In2Rb2Sb2O (C2/m) by r2SCAN+rVV10 -> number of electrons in occupied 4p states per Rb atom 6.0, occupied Rb 4p band centre relative to the VBM -11.50 eV, number of electrons in occupied 5s states per In atom 1.0, occupied In 5s band centre relative to the VBM -5.42 eV, number of electrons in occupied 5p states per In atom 1.6, occupied In 5p band centre relative to the VBM -3.72 eV
Y4AuGe8 (Pmm2) by DFT-r2SCAN -> number of electrons in occupied 4p states per Ge atom 2.8, mean energy of the filled germanium 4p states measured from the Fermi level -2.97 eV
Cs2KNaSn4 (Cmcm) by DFT-r2SCAN -> number of electrons in occupied 5p states per Cs atom 6.0, occupied Cs 5p band centre relative to the VBM -9.92 eV, number of electrons in occupied 3p states per K atom 6.0, occupied K 3p band centre relative to the VBM -15.55 eV, number of electrons in occupied 5s states per Sn atom 1.6, occupied Sn 5s band centre relative to the VBM -6.18 eV
C4H6AgF6N2Sb (P21/c) by r2SCAN+rVV10 -> number of electrons in occupied 4d states per Ag atom 9.8, occupied Ag 4d band centre relative to the VBM -1.40 eV, number of electrons in occupied 5s states per Sb atom 0.6, occupied Sb 5s band centre relative to the VBM -9.53 eV, number of electrons in occupied 5p states per Sb atom 0.8, occupied Sb 5p band centre relative to the VBM -6.40 eV
Fe2Ge3O8 (C2/m) by r2SCAN+U -> number of electrons in occupied 2p states per O atom 5.1, occupied O 2p band centre relative to the VBM -4.49 eV
VCs2Te2Se (C2/m) by r2SCAN+rVV10 -> number of electrons in occupied 5p states per Cs atom 6.0, occupied Cs 5p band centre relative to the VBM -8.49 eV, number of electrons in occupied 3d states per V atom 3.8, occupied V 3d band centre relative to the VBM -1.76 eV, number of electrons in occupied 5s states per Te atom 1.8, occupied Te 5s band centre relative to the VBM -10.24 eV
HgCu2I3Br (Cm) by r2SCAN+rVV10 -> number of electrons in occupied 3d states per Cu atom 9.9, occupied Cu 3d band centre relative to the VBM -1.34 eV, number of electrons in occupied 5d states per Hg atom 10, occupied Hg 5d band centre relative to the VBM -7.28 eV, number of electrons in occupied 5p states per I atom 5.4, occupied I 5p band centre relative to the VBM -3.23 eV
CsSb2S4 (P-1) by r2SCAN+rVV10 -> number of electrons in occupied 5p states per Cs atom 6.0, occupied Cs 5p band centre relative to the VBM -8.01 eV, number of electrons in occupied 5s states per Sb atom 1.8, occupied Sb 5s band centre relative to the VBM -8.39 eV, number of electrons in occupied 5p states per Sb atom 2.5, number of electrons in occupied 3p states per S atom 4.6